Calculated properties

| crystal | system | method | remark | E_rel vs. AbBcBbA BcCaCcB stacking [meV per unit cell] | perpendicular distance between facing atomic planes of neighbouring layers [angstrom] |
|---|---|---|---|---|---|
| MoSi2N4 homobilayer, layers parallel, in the stacking midway between AbBcBbA BcCaCcB and AbBcBbA CaAbAaC | at +2% biaxial strain, sites lettered from the bottom, anions in capitals | r2SCAN+rVV10 | not checked against measurements | 14.57 | 3.079 |